AlN (P6_3mc, #186), Li interstitial at the a+c mixed threading dislocation core, Burgers vector 1/3⟨11-23⟩, line along [0001], glide plane (1-100), lowest core structure found, one defect per 10.0 Å of line / dielectric-dependent r2SCAN hybrid on r2SCAN geometries (remark: the same calculation in r2SCAN missed its lab check in Si; the core shifts or is rebuilt, so it depends on the defects' spacing; may not be converged with the cell's size) / binding energy to the dislocation (positive if they attract, Fermi level at mid-gap, charge 0 at the core and +1 in the bulk) 1.89 eV
reaction Ir(MeCp)(chd)* → Ir(chd)* + (MeCp)* on Ir(211) precovered with 5.5 H per nm², 1.82 nm² cell, chd: 1,3-cyclohexadiene / RPBE//rev-vdW-DF2 (remark: it binds differently on the clean surface) / energy of the transition state less that on the clean surface, both relative to the gas 0.99 eV
argutite (GeO2), carbon atom occupying an oxygen lattice site, charge -1, 1 unpaired electron, no free-carrier scattering, 1e20 defects/cm³ / PBEsol (partly with r2SCAN force constants) + T-matrix and Boltzmann transport (remark: the same calculation in r2SCAN missed its lab check on dopants that give free carriers; the defect's scattering is probably a little low; leaves out scattering by the defect's spin or reorientation) / lattice thermal conductivity at 300 K (perpendicular to c) 34.0 W/(m K) / lattice thermal conductivity at 300 K (along c) 55.0 W/(m K)
chemisorbed atomic O layer on the Ru(10-10) surface, 14.4 O atoms/nm² / RPBE on rescaled rev-vdW-DF2 geometries (remark: the same calculation in rev-vdW-DF2 missed its lab check on pure metals; metastable, as a structure with a displaced host atom lies lower) / mean adsorption energy per O atom (O taken from gaseous H2O minus H2, negative if exothermic) 0.68 eV
H2* dissociation to 2 H* on Rh(111) + 2.5 MeCp/nm², 1.57 nm² cell / harmonic transition-state theory on optB88-vdW//rev-vdW-DF2 (remark: the same calculation in rev-vdW-DF2 missed its lab check on clean surfaces' barriers; no saddle, as the path falls straight to the products) / log10 of the backward rate constant in s⁻¹ (300 °C, per site at unit coverages) 7.1
zincite (ZnO), pair made of a magnesium atom occupying a zinc lattice site and a silver atom occupying a zinc lattice site, charge +1, spin 1, about C1 symmetry, nucleus: O with 3 Zn at 1.96 to 2.01 Å and 1 Ag at 2.08 Å, 2.08 Å from the atom with the most spin / PBEsol on HSE06 geometries / isotropic ¹⁷O hyperfine coupling a -6.67 MHz / axial ¹⁷O hyperfine coupling b (A∥ = a + 2b) -9.72 MHz / quadrupole coupling eQVzz/h of ¹⁷O -1.51 MHz / net spin on the atom (in its Voronoi cell) 0.175 electrons
TiN(100) surface carrying 16.8 adsorbed sulfur atoms per nm², with no adsorbates beforehand, 0.71 nm² cell / r2SCAN+rVV10 (remark: a rebuilt layer, which a real surface needn't reach; from a provisional projection; the slab may be too thin) / mean ICOHP of the intact back bonds to N before the modification (surface Ti bonded to 2 S of the added atoms) -3.11 eV / mean ICOHP of the intact back bonds to N after the modification (surface Ti bonded to 2 S of the added atoms) -2.73 eV
cubic Y2O3 (Ia-3, #206), pair made of a nitrogen atom occupying an oxygen lattice site and a calcium atom occupying an yttrium lattice site, charge +1, spin 1/2, on the Y site with 6 O at a mean 2.28 Å, about C1 symmetry, nucleus: Y with 5 O at 2.21 to 2.33 Å and 1 N at 2.61 Å, 2.61 Å from the atom with the most spin / r2SCAN on HSE06 geometries / net spin on the atom (in its Voronoi cell) 0.015 electrons